First-principles data

CuMn₂(PO₄)₂ (P1̄)
functional: r²SCAN+U
hole effective mass at 22° from [101]: 1.3 mₑ
hole effective mass at 26° from [11̄0]: 3.1 mₑ
hole effective mass at 21° from [110]: 17 mₑ

Nd₂Co(SO₄)₂(TeO₃)₂ (P1̄)
functional: r²SCAN+U
effective hole mass parallel to a: 5.6 mₑ
hole effective mass at 14° from [011̄]: 31 mₑ

RbNaAt₂ (R3̄m)
functional: r²SCAN+rVV10
hole effective mass m_h* in the (001) plane: 2.3 mₑ
hole effective mass along c: 2.5 mₑ

MnScSe3 (C2/m)
functional: DFT (r2SCAN)
effective hole mass along a direction tilted 4° from the c axis: 0.36 mₑ
hole effective mass along the b axis: 0.70 mₑ
m_h at 4° to the (100) plane normal: 1.0 mₑ

paraelectric SbSI (Pnma)
functional: r²SCAN+rVV10
hole effective mass along the b axis: 0.62 mₑ
hole effective mass along c: 1.2 mₑ
effective hole mass parallel to a: 1.6 mₑ

C₁₄H₁₉N₃ (P2₁)
functional: r²SCAN+rVV10
hole effective mass along the b axis: 4.3 mₑ
effective hole mass parallel to a: 5.5 mₑ

CsKSeS (P3m1)
functional: r²SCAN+rVV10
hole effective mass m_h* in the (001) plane: 14 mₑ
hole effective mass along c: 1.4 mₑ

CsRbMgPb (Ama2)
functional: DFT (r2SCAN)
hole effective mass along c: 1.2 mₑ
effective hole mass parallel to a: 2.3 mₑ
hole effective mass along the b axis: 4.8 mₑ